First-principles data

We ran r2SCAN on Rb4CuSi2O7 in P-1 and found that its vibrational free energy (50 K) is 63 meV/atom, its vibrational free energy (100 K) is 59 meV/atom, its vibrational free energy (200 K) is 43 meV/atom, its vibrational free energy (298 K) is 19 meV/atom, its vibrational free energy (600 K) is -90 meV/atom and its vibrational free energy (1000 K) is -290 meV/atom. We ran r2SCAN+rVV10 on tetragonal CsPb2Cl5 in I4/mcm, No. 140 and found that its vibrational free energy (50 K) is 19 meV/atom, its vibrational free energy (100 K) is 11 meV/atom, its vibrational free energy (200 K) is -19 meV/atom, its vibrational free energy (298 K) is -60 meV/atom, its vibrational free energy (600 K) is -232 meV/atom and its vibrational free energy (1000 K) is -519 meV/atom. We ran r2SCAN on Sc6Sn2O in P-3m1, No. 164 and found that its vibrational free energy (50 K) is 35 meV/atom, its vibrational free energy (100 K) is 32 meV/atom, its vibrational free energy (200 K) is 16 meV/atom, its vibrational free energy (298 K) is -11 meV/atom, its vibrational free energy (600 K) is -135 meV/atom and its vibrational free energy (1000 K) is -359 meV/atom. We ran r2SCAN+rVV10 on La3ZnO in Imma, No. 74 and found that its vibrational free energy (50 K) is 25 meV/atom, its vibrational free energy (100 K) is 18 meV/atom, its vibrational free energy (200 K) is -9 meV/atom, its vibrational free energy (298 K) is -47 meV/atom, its vibrational free energy (600 K) is -206 meV/atom and its vibrational free energy (1000 K) is -476 meV/atom. We ran r2SCAN on BaPt2S4 in P21/m, No. 11 and found that its vibrational free energy (50 K) is 38 meV/atom, its vibrational free energy (100 K) is 34 meV/atom, its vibrational free energy (200 K) is 15 meV/atom, its vibrational free energy (298 K) is -13 meV/atom, its vibrational free energy (600 K) is -142 meV/atom and its vibrational free energy (1000 K) is -372 meV/atom. We ran r2SCAN on Cu2Cr3TiS8 in R-3m and found that its vibrational free energy (50 K) is 43 meV/atom, its vibrational free energy (100 K) is 41 meV/atom, its vibrational free energy (200 K) is 29 meV/atom, its vibrational free energy (298 K) is 7 meV/atom, its vibrational free energy (600 K) is -102 meV/atom and its vibrational free energy (1000 K) is -305 meV/atom. When Mn3TiS6 in R3, No. 146 is calculated with r2SCAN, the vibrational free energy (50 K) is 37 meV/atom, the vibrational free energy (100 K) is 34 meV/atom, the vibrational free energy (200 K) is 19 meV/atom, the vibrational free energy (298 K) is -6 meV/atom, the vibrational free energy (600 K) is -125 meV/atom and the vibrational free energy (1000 K) is -343 meV/atom. We ran r2SCAN on Ba3Al2Ge2 in Immm, No. 71 and found that its vibrational free energy (50 K) is 23 meV/atom, its vibrational free energy (100 K) is 17 meV/atom, its vibrational free energy (200 K) is -9 meV/atom, its vibrational free energy (298 K) is -47 meV/atom, its vibrational free energy (600 K) is -205 meV/atom and its vibrational free energy (1000 K) is -475 meV/atom. When Gd3CuSnS7 in P63, No. 173 is calculated with r2SCAN, the vibrational free energy (50 K) is 34 meV/atom, the vibrational free energy (100 K) is 30 meV/atom, the vibrational free energy (200 K) is 11 meV/atom, the vibrational free energy (298 K) is -18 meV/atom, the vibrational free energy (600 K) is -149 meV/atom and the vibrational free energy (1000 K) is -383 meV/atom. We ran r2SCAN on CuFeCr4Se8 in F-43m, No. 216 and found that its vibrational free energy (50 K) is 32 meV/atom, its vibrational free energy (100 K) is 29 meV/atom, its vibrational free energy (200 K) is 11 meV/atom, its vibrational free energy (298 K) is -17 meV/atom, its vibrational free energy (600 K) is -146 meV/atom and its vibrational free energy (1000 K) is -377 meV/atom. We ran r2SCAN on ZnGaON in Pmc21, No. 26 and found that its vibrational free energy (50 K) is 68 meV/atom, its vibrational free energy (100 K) is 66 meV/atom, its vibrational free energy (200 K) is 57 meV/atom, its vibrational free energy (298 K) is 41 meV/atom, its vibrational free energy (600 K) is -45 meV/atom and its vibrational free energy (1000 K) is -213 meV/atom. We ran r2SCAN+U on ZnFe2F6 in P42/mnm and found that its vibrational free energy (50 K) is 48 meV/atom, its vibrational free energy (100 K) is 46 meV/atom, its vibrational free energy (200 K) is 34 meV/atom, its vibrational free energy (298 K) is 13 meV/atom, its vibrational free energy (600 K) is -92 meV/atom and its vibrational free energy (1000 K) is -289 meV/atom. When Ag2VO2(AsO4) in P-1, No. 2 is calculated with r2SCAN, the vibrational free energy (50 K) is 64 meV/atom, the vibrational free energy (100 K) is 61 meV/atom, the vibrational free energy (200 K) is 46 meV/atom, the vibrational free energy (298 K) is 23 meV/atom, the vibrational free energy (600 K) is -81 meV/atom and the vibrational free energy (1000 K) is -275 meV/atom. We ran r2SCAN+U on Cr2VO5 in I41/amd, No. 141 and found that its vibrational free energy (50 K) is 76 meV/atom, its vibrational free energy (100 K) is 75 meV/atom, its vibrational free energy (200 K) is 68 meV/atom, its vibrational free energy (298 K) is 55 meV/atom, its vibrational free energy (600 K) is -19 meV/atom and its vibrational free energy (1000 K) is -173 meV/atom. When BaNi12B6 in R-3m, No. 166 is calculated with r2SCAN, the vibrational free energy (50 K) is 56 meV/atom, the vibrational free energy (100 K) is 54 meV/atom, the vibrational free energy (200 K) is 44 meV/atom, the vibrational free energy (298 K) is 25 meV/atom, the vibrational free energy (600 K) is -70 meV/atom and the vibrational free energy (1000 K) is -254 meV/atom. When InP3O9 in Cc is calculated with r2SCAN, the vibrational free energy (50 K) is 98 meV/atom, the vibrational free energy (100 K) is 97 meV/atom, the vibrational free energy (200 K) is 89 meV/atom, the vibrational free energy (298 K) is 75 meV/atom, the vibrational free energy (600 K) is 3 meV/atom and the vibrational free energy (1000 K) is -143 meV/atom.